First-principles data

* P63mc BeO(10-10) on R-3 MnTiO3(0001): r²SCAN+rVV10 ideal work of separation (W_sep) 1.39 J m-2, shortest distance across the interface 1.85 Å, interface dipole (ID) 1.76 eV
* CuPd(110)/SnO₂(100) (rutile type): r²SCAN+rVV10 with HSE06 band edges Schottky barrier Φ_n -0.13 eV
* interface between ScPt₃ and InGaP₂(110): DFT (r2SCAN) γ_int 0.22 J m-2
* interface between ZrPt₃ and AlP(110): r²SCAN with HSE06 band edges (remark: this method failed its lab check) Schottky barrier Φ_n 0.45 eV, Schottky barrier Φ_p 1.81 eV
* orthorhombic CrB(021)/zircon-type HfSiO₄(110): r²SCAN+rVV10 (remark: this method failed a lab check: work of separation) ideal work of separation (W_sep) 2.16 J m-2
* La₀.₉Ti₀.₁O₁.₅₅/GaP stack: dielectric-dependent PBE0 (remark: a learned potential made the glass; this method failed its lab check) calculated E_g (insulator) 5.115 eV
* trigonal SiO₂(10-10)/fluorite-type NiSi₂(110): r²SCAN+rVV10 (remark: an idealized interface; this method failed its lab check) relaxed-ion inverse interface capacitance -1.7 m²/F, relaxed-ion EOT penalty -0.6 Å
* hexagonal Ta₂GaC(0001)/4H SiC(0001)A: r²SCAN+rVV10 shortest distance across the interface 2.31 Å, interface dipole (ID) 1.39 eV
* rhombohedral ZnTiO₃(0001)/trigonal CaCd₂As₂(0001): r²SCAN+rVV10 ideal work of separation (W_sep) 1.07 J m-2, shortest distance across the interface 2.42 Å, interface dipole (ID) 0.24 eV
* interface between Li and GaN(000-1): DFT (r2SCAN) γ_int 0.02 J m-2
* B2 PrMg(100)/CsCl-type TbZn(100): r²SCAN+rVV10 ideal work of separation (W_sep) 2.21 J m-2, shortest distance across the interface 2.92 Å, contact potential difference -1.75 eV
* NiAs-type RhTe(10-10)/D03 LaMg₃(100): r²SCAN+rVV10 ideal work of separation (W_sep) 2.19 J m-2, shortest distance across the interface 2.68 Å, contact potential difference 1.60 eV
* tetragonal MnIr(112)/cubic Mg₂Sn(110) contact: r²SCAN+rVV10 with HSE06 band edges (remark: this method failed a lab check: a barrier's change between two metals on one substrate) Schottky barrier Φ_n 0.13 eV, Schottky barrier Φ_p -0.09 eV
* Hf2Pd on 4H-SiC(000-1): r²SCAN with HSE06 band edges (remark: this method failed its lab check) Schottky barrier Φ_n 0.67 eV, Schottky barrier Φ_p 2.46 eV
* substitutional Si on the Ga site at the TiN(111)/GaN(10-10) interface, 0.76×10¹⁴ per cm²: DFT (r2SCAN) (remark: another sort of site lies lower; an idealized interface; this method failed its lab check on Si and Ge) n-SBH shift relative to the undoped interface -0.05 eV
* Al₀.₁₂₅Ga₀.₈₇₅P/Al₀.₅₆₂₅Ga₀.₄₃₇₅P heterostructure (substrate: GaP(001)): HSE06+SOC E_c(second layer) - E_c(first layer) -0.275 eV, E_v(first layer) - E_v(second layer) 0.256 eV, calculated band gap of the first layer 2.230 eV, calculated band gap of the second layer 2.211 eV
* I4/mcm TiSb2(110) on P63mc InN(11-20): r²SCAN+rVV10 with HSE06 band edges (remark: this method failed a lab check: a barrier's change between two metals on one substrate) Schottky barrier Φ_n -0.87 eV, Schottky barrier Φ_p 1.55 eV
* trigonal Sb₂Te(0001)/rhombohedral Sb₂Te₂Se(0001): r²SCAN+rVV10 shortest distance across the interface 3.74 Å, interface dipole (ID) -0.13 eV
* fcc Pt(111)/rhombohedral Bi₂Se₃(0001): r²SCAN+rVV10 shortest distance across the interface 2.41 Å, interface dipole (ID) 0.84 eV
* monoclinic Sr₂B₂O₅(001)/SiC(110) [F-43m]: r²SCAN+rVV10 ideal work of separation (W_sep) 1.34 J m-2, shortest distance across the interface 1.75 Å, interface dipole (ID) -3.65 eV
* orthorhombic BaMgF₄(010) on top of hexagonal CaIn₂P₂(10-10): r²SCAN+rVV10 with HSE06 band edges E_v(film) - E_v(substrate) -7.60 eV, E_c(film) - E_c(substrate) 0.73 eV
* P-1 HfZrO4(001) [baddeleyite (001)] on F-43m ZnS(100): r²SCAN+rVV10 ideal work of separation (W_sep) 1.51 J m-2, shortest distance across the interface 1.99 Å, interface dipole (ID) -0.27 eV
* interface between Hf₂Au and c-BN(001): DFT (r2SCAN) γ_int 2.13 J m-2
* fcc Cu(100)/orthorhombic BaTiO₃(100): r²SCAN+rVV10 shortest distance across the interface 2.03 Å, interface dipole (ID) 0.40 eV